Computed values

| Formula | Symmetry | Case | Theory | Remark | Result |
|---|---|---|---|---|---|
| InGaZnO₄ (space group R3m) doped with 3.1×10²¹ cm⁻³ Ce on 25% of the Ga sites | - | crystalline, separate Ga and Zn layers, periodic dopants (q = 0), undoped r2SCAN cell, w/o SOC | r2SCAN | not checked against measurements; its carriers are neither clearly free nor bound | host-core-aligned shift of the valence band maximum (VBM) with doping -0.037 eV; unfolded weight at the valence band edge Ev 88 %; Ce contribution to the valence band maximum 0.5 %; difference in valence band edge energy between spin channels (minority minus majority) 0.005 eV |
| reaction BCl(g) → B(g) + Cl(g) | - | - | ωB97M-V//ωB97X-D3(BJ) | not checked against measurements | energy required to break the bond at T = 0 K 5.34 eV |
| indium phosphide (InP) | F4̄3m, no. 216 | substitutional Mg on the In site at the (111) intrinsic stacking fault, q = -1, with respect to the same defect in the bulk on the polar fault's low-energy side | PBEsol on rescaled r²SCAN geometries (VASP) | not checked against measurements; uncertain by about 0.005 eV from the potential step across the fault | E_seg (hexagonal stacking, 0.4 Å from the fault midplane toward the cation face) 0.011 eV; relative energy of the site in a hexagonally stacked layer 3.0 Å from the fault centre towards the anion-terminated face -0.002 eV |
| the gas-phase insertion SiH4 + GeH2 → GeH3SiH3 | - | - | CCSD(T)//ωB97X-D3(BJ) | the same calculation in ωB97M-V missed its lab check on activation energies; its basis overbinds saddles with such heavy atoms, so the barrier is probably too low | activation enthalpy at 298 K relative to the separated reactants on the singlet surface -18.8 kJ/mol |
| ZnInGaO4 | R3m | B on Zn's site, ordered model, charge +1 | HSE06 (partly with r²SCAN force constants) + T-matrix | not checked against measurements; the defect's scattering is probably a little low; a weak resonance can come from the cell's size; the real, disordered material conducts heat much less well | resonance frequency for phonon scattering 2.2 THz |
| gas-phase reaction NbHF4 → NbF4 + H | - | - | PBE0-D3(BJ) | not checked against measurements | bond-breaking enthalpy at 298 K 221.9 kJ/mol; ΔS of reaction at T = 298 K and p = 1 bar 117 J/(mol K) |
| single In atom on freestanding 1H-MoS₂ monolayer with two adjacent S column vacancies (four S atoms missing) | - | - | r²SCAN+rVV10 | not checked against measurements | activation energy for penetration of the sheet from the site where it lands 2.80 eV |
| the Σ83 (119)[1-10] symmetric tilt grain boundary in fluorite NiSi2 | - | - | r2SCAN | not checked against measurements | W_sep 2.49 J/m2 |